## α-quartz silica, V_{O} center, net magnetization 1 μB (q = +1), 0 μB (q = 0), metastable geometry for q = 0
DD-r2SCAN results
remark: one charge is never the lowest (negative U)
transition level above valence band (+1/0): 6.91 eV
transition level below conduction band (+1/0): 3.67 eV

## an extra Li atom in amorphous Si2N2O, mean over cells' lowest sites
DFT-r2SCAN results
remark: not checked against measurements; a learned potential made the glass; an electronic state is unsure; the guest binds to a flaw of the glass in some cells; charge or spin leaves the guest in some cells
transition level above valence band (+1/0): 2.37 eV

## HfO₂ (hafnium oxide) [Pca2₁], Hᵢ center, net magnetization 0 μB (q = +1), 1 μB (q = 0)
DD-r2SCAN results
remark: one charge is never the lowest (negative U)
transition level above valence band (+1/0): 5.93 eV
transition level below conduction band (+1/0): 0.95 eV

## C_S defect in freestanding single-layer 2H-WS₂ at +2% biaxial strain
DFT-HSE06 results
remark: such values missed their lab check
transition level above valence band (0/-1): 1.36 eV
transition level below conduction band (0/-1): 0.52 eV
transition level relative to the vacuum level (0/-1): -4.67 eV

## P_S in free-standing monolayer 1T-SnS₂
r2SCAN+rVV10 results
remark: one charge is never the lowest in HSE06 (negative U); such values missed their lab check
transition level above valence band (+1/0): 0.81 eV
transition level below conduction band (+1/0): 1.15 eV
transition level relative to the vacuum level (+1/0): -6.31 eV
transition level above valence band (0/-1): 1.02 eV
transition level below conduction band (0/-1): 0.94 eV
transition level relative to the vacuum level (0/-1): -6.10 eV

## substitutional defect Ru_Mo in an unsupported 2H-MoSe₂ sheet one monolayer thick
rev-vdW-DF2 results
remark: such values missed their lab check
transition level above valence band (+2/+1): -0.22 eV
transition level below conduction band (+2/+1): 1.72 eV
transition level relative to the vacuum level (+2/+1): -5.76 eV
transition level above valence band (+1/0): 0.49 eV
transition level below conduction band (+1/0): 1.00 eV
transition level relative to the vacuum level (+1/0): -5.04 eV

## an extra Ni atom in amorphous Al2O3, mean over cells' lowest sites
DD-PBE0 on r2SCAN geometries results
remark: not checked against measurements; a learned potential made the glass
transition level above valence band (+1/-1): 5.73 eV

## anosovite-type tantalum(V) nitride, Cu_{Ta} center, 8f Wyckoff site, 6 N neighbours, mean distance 2.09 Å
r2SCAN with HSE06 band edges results
remark: less sure for a partly filled d or f shell; a charge may not be stable; this method missed its lab check
transition level above valence band (-3/-4): 2.04 eV
transition level below conduction band (-3/-4): 0.23 eV

## diamond-cubic germanium, Oᵢ–N_{Ge} complex, most stable geometry for each charge state
DD-r2SCAN results
transition level above valence band (0/-1): 0.29 eV
pressure coefficient of the transition level's height above the valence band (0/-1): -4 meV/GPa
pressure coefficient of the transition level's depth below the conduction band (0/-1): 53 meV/GPa

## CdI2-type hafnium disulfide, Bᵢ center
r2SCAN+rVV10 with HSE06 band edges + a hydrogenic model with r2SCAN's band mass results
remark: a lower state may be missing; the guest may have taken a host atom's site; not converged with the cell's size
transition level above valence band (+3/+2): 1.64 eV
transition level below conduction band (+3/+2): 0.21 eV

## zinc-blende CdS [F-43m], Al on Cd's site
DD-RSH-CAM + a hydrogenic model with r2SCAN's band mass results
remark: this method missed its lab check
transition level above valence band (+1/0): 2.65 eV
transition level below conduction band (+1/0): 0.03 eV
measured: CdS (P63mc): defect level below the conduction band 0.03 eV (for Al, donor, on Cd site), defect level below the conduction band 0.03 eV (for Al, donor, Cd site)

## cubic dysprosium oxide, P_{O} center
G0W0@r2SCAN + r2SCAN relaxation energies results
remark: an unsure finite-size correction; the host's gap may be too narrow; not converged with the cell's size; not checked against measurements; 4f levels left out
transition level above valence band (+5/+1): 2.53 eV

## diamond cubic silicon [Fd3̄m], Se_{Si} center, most stable geometry for each charge state
DFT-r2SCAN results
transition level above valence band (+2/+1): 0.19 eV
pressure coefficient of the transition level's height above the valence band (+2/+1): -3 meV/GPa
pressure coefficient of the transition level's depth below the conduction band (+2/+1): -15 meV/GPa
measured: Si (Fd-3m): defect level below the conduction band 593.3 meV (for Se, double donor, singly ionised centre (+/2+), isolated, ground state 1s(A1))

## Si₂CN₄ (silicon carbodiimide nitride) [Aea2], Alᵢ center
r2SCAN with HSE06 band edges results
remark: a lower state may be missing; an unsure finite-size correction; the host's gap may be too narrow
transition level above valence band (+3/+1): 1.94 eV
transition level below conduction band (+3/+1): 3.84 eV

## 4H-silicon carbide, Siᵢ center, net magnetization 1 μB (q = -1), 0 μB (q = -2)
HISS results
remark: one charge is never the lowest (negative U); this method missed its lab check
transition level above valence band (-1/-2): 3.28 eV
transition level below conduction band (-1/-2): 0.40 eV

## beta-silicon nitride [P6₃/m], Si_{N}–B_{Si} complex, most stable geometry for each charge state
DD-r2SCAN results
remark: not checked against measurements
transition level above valence band (+2/+1): 2.03 eV
pressure coefficient of the transition level's height above the valence band (+2/+1): 11 meV/GPa
pressure coefficient of the transition level's depth below the conduction band (+2/+1): 3 meV/GPa

## ZnInGaO₄ (indium gallium zinc oxide) [R3m], Agᵢ center
DD-RSH-CAM + a hydrogenic model with r2SCAN's band mass results
remark: a lower state may be missing; less sure for a partly filled d or f shell; the host's gap may be too wide; this method missed its lab check
transition level above valence band (+1/0): 4.44 eV
transition level below conduction band (+1/0): 0.03 eV

## C (carbon) [Fd3̄m], Pt_{C} center
DFT-HSE06 results
remark: not converged with the cell's size; spin-orbit coupling matters here, and is left out; less sure for a partly filled d or f shell; the host's gap may be too narrow
transition level above valence band (0/-1): 3.73 eV
transition level below conduction band (0/-1): 1.57 eV

## substitutional defect Mn_Se in an unsupported 2H-WSe₂ sheet one monolayer thick
r2SCAN+rVV10 results
remark: such values missed their lab check
transition level above valence band (+1/0): -0.13 eV
transition level below conduction band (+1/0): 1.83 eV
transition level relative to the vacuum level (+1/0): -5.47 eV
transition level above valence band (0/-1): 1.71 eV
transition level below conduction band (0/-1): -0.01 eV
transition level relative to the vacuum level (0/-1): -3.63 eV

## tetragonal BaTiO3 [P4mm], As on O's site, on the 1b site with 2 Ti neighbours at a mean 2.05 Å
DFT-HSE06 results
remark: the perfect host is probably unstable at 0 K; the host's gap is unsure; not checked against measurements
transition level above valence band (+3/+1): 2.45 eV
transition level below conduction band (+3/+1): 0.91 eV
transition level above valence band (+1/-1): 2.47 eV
transition level below conduction band (+1/-1): 0.90 eV

## Pb2ZrTiO6 [R3m], Ru on Ti's site
G0W0@r2SCAN + r2SCAN relaxation energies results
remark: less sure for a partly filled d or f shell; the host's gap is unsure; a doubtful quasiparticle; not converged with the cell's size; not checked against measurements
transition level above valence band (-1/-2): 3.14 eV

## C on Cl's site in free-standing monolayer BiOCl
dielectric-dependent range-separated hybrid r2SCAN results
remark: one charge is never the lowest in HSE06 (negative U); such values missed their lab check
transition level above valence band (-1/-2): 3.19 eV
transition level below conduction band (-1/-2): 1.74 eV
transition level relative to the vacuum level (-1/-2): -5.62 eV

## YAG garnet, Ta_{Y} center
r2SCAN with HSE06 band edges results
remark: spin-orbit coupling matters here, and is left out; less sure for a partly filled d or f shell; the host's gap may be too narrow
transition level above valence band (+2/+1): 3.56 eV
transition level below conduction band (+2/+1): 2.69 eV
transition level above valence band (+1/0): 4.99 eV
transition level below conduction band (+1/0): 1.27 eV

## BN (boron nitride) [F4̄3m], Liᵢ center
r2SCAN with HSE06 band edges + a hydrogenic model with r2SCAN's band mass results
remark: a lower state may be missing; the host's gap may be too narrow
transition level above valence band (+1/0): 5.68 eV
transition level below conduction band (+1/0): 0.11 eV

## 2H-molybdenum ditelluride, H_{Te} center
DD-RSH-CAM results
remark: this method missed its lab check
transition level above valence band (+1/0): 0.21 eV
transition level below conduction band (+1/0): 0.93 eV
transition level above valence band (0/-1): 0.66 eV
transition level below conduction band (0/-1): 0.48 eV

## O at an interstitial site in a-In₂O₃, site where the 0 charge state forms a peroxide anion, one O coordinated to three In at 2.21, 2.45 and 2.57 Å, the other to two In at 2.18 and 2.23 Å
HSE06 (relaxed in HSE06) results
remark: a learned potential made the glass; not checked against measurements, and a related check on crystals missed; one site in one model; the glass itself moved as HSE06 relaxed it
transition level above valence band (0/-2): 1.63 eV

## zinc-blende SiGe [F-43m], P on Ge's site next to a vacancy of Si, an ordered alloy, in its lowest form at each charge
DFT-HSE06 results
remark: the spin is unsure; not checked against measurements
transition level above valence band (0/-1): 0.48 eV
pressure coefficient of the transition level's height above the valence band (0/-1): 1 meV/GPa
pressure coefficient of the transition level's depth below the conduction band (0/-1): -19 meV/GPa

## borosilicate glass (4 B : 15 Si) with a single Co interstitial, lowest-energy site per supercell, averaged over supercells
DD-PBE0 on r2SCAN geometries results
remark: not checked against measurements; the glass is a bond-switching model
transition level above valence band (+2/+1): 5.06 eV

## Re on Zr's site in free-standing monolayer 1T-ZrSe2
r2SCAN+rVV10 with spin–orbit coupling results
remark: such values missed their lab check
transition level above valence band (0/-1): 0.69 eV
transition level below conduction band (0/-1): -0.01 eV
transition level relative to the vacuum level (0/-1): -5.14 eV
transition level above valence band (-1/-2): 1.01 eV
transition level below conduction band (-1/-2): -0.33 eV
transition level relative to the vacuum level (-1/-2): -4.82 eV

## In₃AlAs₄ [P4̄3m], Cr_{Al} center, atomically ordered alloy
r2SCAN+rVV10 with HSE06 band edges results
remark: spin-orbit coupling matters here, and is left out; less sure for a partly filled d or f shell; this method missed its lab check
transition level above valence band (+1/0): 0.42 eV
transition level below conduction band (+1/0): 0.62 eV
transition level above valence band (0/-1): 0.90 eV
transition level below conduction band (0/-1): 0.14 eV

## Mo on an outer site of N in free-standing monolayer MoSi2N4
r2SCAN+rVV10 with spin–orbit coupling results
remark: such values missed their lab check
transition level above valence band (0/-1): 1.93 eV
transition level below conduction band (0/-1): -0.02 eV
transition level relative to the vacuum level (0/-1): -3.55 eV

## B₄C (boron carbide) [Cm], Clᵢ center
G0W0@r2SCAN + r2SCAN relaxation energies results
remark: a lower state may be missing; the host's gap may be too narrow; not converged with the cell's size; not checked against measurements
transition level above valence band (-2/-3): 3.14 eV